PBEsol run on trigonal InBP2 (space group #156) finished: crystallographic density Dx = 4.391 g/cc, average nearest-neighbour interatomic distance = 2.124 Å, a-axis lattice constant = 3.601 Å, lattice constant c = 6.315 Å, In-site bond length averaged over the 4 nearest neighbours = 2.453 Å
PBE run on orthorhombic In3P2As (space group #20) finished: crystallographic density Dx = 4.886 g/cc, average nearest-neighbour interatomic distance = 2.592 Å, a-axis lattice constant = 6.023 Å, unit-cell edge length b = 18.05 Å, lattice constant c = 6.021 Å
PBE run on VSi (space group Cmmm) finished: crystallographic density Dx = 5.048 g/cc, average nearest-neighbour interatomic distance = 2.482 Å, a-axis lattice constant = 3.273 Å, unit-cell edge length b = 4.256 Å, lattice constant c = 3.733 Å, V-site bond length averaged over the 12 nearest neighbours = 2.666 Å
PBE run on orthorhombic CuGaAsBr (space group #24) finished: crystallographic density Dx = 4.805 g/cc, average nearest-neighbour interatomic distance = 2.447 Å, a-axis lattice constant = 5.846 Å, unit-cell edge length b = 5.969 Å, lattice constant c = 11.41 Å, Br-site bond length averaged over the 4 nearest neighbours = 2.703 Å
PBEsol run on orthorhombic ZnPbZr2S6 (space group #25) finished: crystallographic density Dx = 4.114 g/cc, average nearest-neighbour interatomic distance = 2.400 Å, a-axis lattice constant = 4.134 Å, unit-cell edge length b = 9.767 Å, lattice constant c = 6.471 Å, Zn-site bond length averaged over the 4 nearest neighbours = 2.342 Å
PBE run on monoclinic Y2In3BAs6 (space group #8) finished: crystallographic density Dx = 5.066 g/cc, average nearest-neighbour interatomic distance = 2.512 Å, a-axis lattice constant = 15.10 Å, unit-cell edge length b = 4.240 Å, lattice constant c = 10.14 Å, lattice angle β of the conventional cell = 97.27 degrees
PBE run on tetragonal Pb3HfSn2O9 (space group #123) finished: crystallographic density Dx = 9.250 g/cc, average nearest-neighbour interatomic distance = 2.232 Å, a-axis lattice constant = 4.144 Å, lattice constant c = 12.35 Å, Sn-site bond length averaged over the 6 nearest neighbours = 2.066 Å
PBE+D3(BJ) run on orthorhombic SbB3N4 (space group #25) finished: crystallographic density Dx = 3.329 g/cc, average nearest-neighbour interatomic distance = 1.482 Å, a-axis lattice constant = 2.637 Å, unit-cell edge length b = 6.455 Å, lattice constant c = 6.160 Å, Sb-site bond length averaged over the 3 nearest neighbours = 2.242 Å
PBE run on CuInS2 (space group P3m1) finished: crystallographic density Dx = 4.580 g/cc, average nearest-neighbour interatomic distance = 2.377 Å, a-axis lattice constant = 3.947 Å, lattice constant c = 6.515 Å, S-site bond length averaged over the 4 nearest neighbours = 2.443 Å [experiment: CuInS2 (chalcopyrite, I-42d): density = 4.75 g/cm³]
PBE+D3(BJ) run on AuGaSSe (space group R3m) finished: crystallographic density Dx = 6.704 g/cc, average nearest-neighbour interatomic distance = 2.366 Å, a-axis lattice constant = 4.095 Å, lattice constant c = 19.33 Å, Ga-site bond length averaged over the 4 nearest neighbours = 2.475 Å
PBEsol run on monoclinic Ta2TiVB4 (space group #10) finished: crystallographic density Dx = 9.360 g/cc, average nearest-neighbour interatomic distance = 2.209 Å, a-axis lattice constant = 5.444 Å, unit-cell edge length b = 3.173 Å, lattice constant c = 5.494 Å, lattice angle β of the conventional cell = 109.6 degrees
PBE run on tetragonal CaTi2SnS6 (space group #123) finished: crystallographic density Dx = 3.479 g/cc, average nearest-neighbour interatomic distance = 2.565 Å, a-axis lattice constant = 4.738 Å, lattice constant c = 9.502 Å, Ca-site bond length averaged over the 12 nearest neighbours = 3.349 Å